Calculated properties

CLa₆N₂ (P-1, no. 2), (001) slab, 8.3 Å thick film by DFT (LDA) (remark: doubtful) -> density of states within about 0.2 eV of the Fermi level 1.070 states/eV per atom
NbW2Mo, (010) film, about 9 Å thick (on the ordered crystal's own axes) by hybrid DFT (HSE06) -> density of states within about 0.2 eV of the Fermi level 0.533 states/eV per atom
Hf₂NTi (Immm, no. 71), (010) slab, 6.1 Å thick film by r2SCAN+SOC -> density of states within about 0.2 eV of the Fermi level 0.698 states/eV per atom
CoNiPt₂, (100) film, ~9 Å thick ({110} of the parent tetragonal lattice), outermost Pt replaced by Pd by DFT (r2SCAN) -> density of states within about 0.2 eV of the Fermi level 0.849 states/eV per atom, spin polarisation near the Fermi level -64.24 %, largest spin moment on one atom 2.303 μB
GeScTb, (001) film, slab thickness of about 8 Å by DFT (PBEsol) (remark: doubtful) -> density of states within about 0.2 eV of the Fermi level 3.156 states/eV per atom
NbWPd2Si2 (P21/m), (010) surface, 3.7 Å film by DFT (PBEsol) -> density of states within about 0.2 eV of the Fermi level 0.705 states/eV per atom
Rh2Pt (Pnma), (100) surface, 8.1 Å film by r2SCAN+SOC -> density of states within about 0.2 eV of the Fermi level 1.748 states/eV per atom
CoNb (Pnma, no. 62), (001) slab, 7.5 Å thick film by DFT (PBEsol) -> density of states within about 0.2 eV of the Fermi level 0.971 states/eV per atom
BC₃Sc₃, (110) film, ~12 Å thick, indexed on the ordered crystal's axes, outermost Sc replaced by Zr by HSEsol+SOC -> density of states within about 0.2 eV of the Fermi level 0.213 states/eV per atom
MnMoNbTa (P4mm, no. 99), (110) slab, 13.2 Å thick film by WC -> density of states within about 0.2 eV of the Fermi level 0.873 states/eV per atom
Cu₅Mg (C2/m, no. 12) by DFT (PBEsol) -> density of states within about 0.2 eV of the Fermi level 0.316 states/eV per atom
B₂IrLaRu (I-4m2, no. 119) by DFT (r2SCAN) -> density of states within about 0.2 eV of the Fermi level 0.243 states/eV per atom
C₂Nb₂Ti (C2/c, no. 15) by SG4 -> density of states within about 0.2 eV of the Fermi level 0.602 states/eV per atom
Al₃V₂ (P4/m, no. 83), (100) slab, 9.0 Å thick film by DFT (r2SCAN) -> density of states within about 0.2 eV of the Fermi level 0.699 states/eV per atom
Ag₅Sc₄Zr (P4/mmm, no. 123) by DFT (PBEsol) -> density of states within about 0.2 eV of the Fermi level 0.968 states/eV per atom
AgCuHfIn (F-43m, no. 216), (110) slab, 6.9 Å thick film by hybrid DFT (HSE06) -> density of states within about 0.2 eV of the Fermi level 0.530 states/eV per atom
Nb₄W₅ (I4/mmm, no. 139), (100) slab, 9.6 Å thick film by DFT (LDA) (remark: doubtful) -> density of states within about 0.2 eV of the Fermi level 0.991 states/eV per atom
CoRu₂ (P-6m2, no. 187) by DFT (PBEsol) -> density of states within about 0.2 eV of the Fermi level 0.990 states/eV per atom, spin polarisation near the Fermi level -4.97 %, largest spin moment on one atom 1.048 μB
In2TeSe (R-3m), (11-20) surface, 6.4 Å film by GAM -> density of states within about 0.2 eV of the Fermi level 0.496 states/eV per atom
SrPd4In6 (I-42m), (001) surface, 10.0 Å film by r2SCAN+D3(BJ)-ATM -> density of states within about 0.2 eV of the Fermi level 0.569 states/eV per atom
BaPd2Ag4 (I4/mmm), (100) surface, 3.5 Å film by SG4 -> density of states within about 0.2 eV of the Fermi level 0.793 states/eV per atom
Rh₃Ru (P6₃/mmc, no. 194) by SG4 -> density of states within about 0.2 eV of the Fermi level 1.366 states/eV per atom
AlLa₃Mg (Cmcm, no. 63), (001) slab, 5.4 Å thick film by BLYP -> density of states within about 0.2 eV of the Fermi level 1.198 states/eV per atom
Ni₃Pt₂ (I4/mmm, no. 139) by hybrid DFT (HSE06) -> density of states within about 0.2 eV of the Fermi level 0.377 states/eV per atom, spin polarisation near the Fermi level -29.97 %, largest spin moment on one atom 1.186 μB